First-principles data

When a (100)-oriented ZnSi₂N₂ surface in No. 36 is calculated with r2SCAN, the surface energy γ is 0.99 J/m².
We ran r2SCAN+rVV10 on a (303̄1)-oriented TlBi₂ surface in No. 191 and found that its surface energy γ is 0.48 J/m².